Simulation summary

Compound, Space group, Theory, Remark, Result
trigonal Hg3 Mg1 O1 S3, P3m1, DFT-PBEsol, -, highest zone-centre vibration of the computed cell 556.0 cm⁻¹; energy of mixing from MgHg3O4 and MgHg3S4 in the P3m1 structure 12.84 meV/atom
Ca2ZrTiO6, I4/m, DFT-PBE, -, highest zone-centre vibration of the computed cell 798.0 cm⁻¹
Sr2HfZrS6, I4/m, MACE-MPA-0 (machine-learned potential), -, highest zone-centre vibration of the computed cell 419.2 cm⁻¹
tetragonal ordered InSe0.5S0.5, P4/mmm, PET-MAD-S 1.6 (machine-learned potential), -, highest zone-centre vibration of the computed cell 156.7 cm⁻¹; energy of mixing from InSe and InS in the Fm-3m structure 10.94 meV/atom
CuAu-ordered In0.5Ga0.5Sb, P-4m2, DFT-r2SCAN, -, highest zone-centre vibration of the computed cell 200.0 cm⁻¹; energy of mixing from InSb and GaSb in the F-43m structure 18.83 meV/atom
monoclinic Bi1 Cd2 Ga2 S8 Sb1, C2, SevenNet-0 (machine-learned potential), -, highest zone-centre vibration of the computed cell 303.1 cm⁻¹
trigonal PbSb2O6 (lead metaantimonate), P-31m, DFT-PBE, -, highest zone-centre vibration of the computed cell 621.0 cm⁻¹
orthorhombic ordered Sn0.5Si0.5O2, Cmmm, DFT-PBEsol, -, highest zone-centre vibration of the computed cell 826.0 cm⁻¹
MgGeO2, P21/m, SevenNet-l3i5 (machine-learned potential), doubtful: it relaxed to a cell whose proportions differ from the given one's by over 8%, highest zone-centre vibration of the computed cell 599.0 cm⁻¹
InSb (indium antimonide), -, CHGNet 0.3.0 (machine-learned potential), -, highest zone-centre vibration of the computed cell 104.7 cm⁻¹
monoclinic Bi1 Ge2 Sb1 Se3 Te2, Cm, PET-MAD-S 1.6 (machine-learned potential), -, highest zone-centre vibration of the computed cell 195.8 cm⁻¹
AlN, Fm-3m, PET-OMat-S (machine-learned potential), -, highest zone-centre vibration of the computed cell 690.1 cm⁻¹
trigonal Cs1 F6 Rb1 Zr1, P3m1, DFT-PBE, -, highest zone-centre vibration of the computed cell 549.7 cm⁻¹
InAlN2, Pmc21, SevenNet-0 (machine-learned potential), -, highest zone-centre vibration of the computed cell 696.7 cm⁻¹
InGa3Sb4, P-43m, DFT-PBE, doubtful, highest zone-centre vibration of the computed cell 188.4 cm⁻¹
diamond cubic Si, Fd-3m, DFT-PBEsol, -, highest zone-centre vibration of the computed cell 508.2 cm⁻¹
rhombohedral Ag1 Au3 In1 Y1, R3m, PET-OMat-S (machine-learned potential), -, highest zone-centre vibration of the computed cell 215.0 cm⁻¹
tetragonal ordered Sc0.5In0.5N, P4/mmm, PW91, -, highest zone-centre vibration of the computed cell 495.5 cm⁻¹; energy of mixing from ScN and InN in the Fm-3m structure 73.82 meV/atom
hexagonal SnO2 (tin dioxide), P63/mmc, DFT-PBEsol, -, highest zone-centre vibration of the computed cell 945.3 cm⁻¹
MoO3, R-3m, DFT-PBEsol, -, highest zone-centre vibration of the computed cell 974.8 cm⁻¹
tetragonal ordered Sc0.5Al0.5N, P4/mmm, PET-OMat-S (machine-learned potential), -, highest zone-centre vibration of the computed cell 629.1 cm⁻¹; energy of mixing from ScN and AlN in the Fm-3m structure 188.7 meV/atom
monoclinic Cd1 O7 V2 Zn1, C2, PET-OMat-S (machine-learned potential), -, highest zone-centre vibration of the computed cell 875.1 cm⁻¹; energy of mixing from Zn2V2O7 and Cd2V2O7 in the C2/m structure 7.591 meV/atom
BiSbTe3, P2/m, PBE+D3(BJ), -, highest zone-centre vibration of the computed cell 159.5 cm⁻¹; energy of mixing from Bi2Te3 and Sb2Te3 in the R-3m structure 1.710 meV/atom
tetragonal Mg3 O4 Pb1, I4mm, PBE+D3(BJ), -, highest zone-centre vibration of the computed cell 601.0 cm⁻¹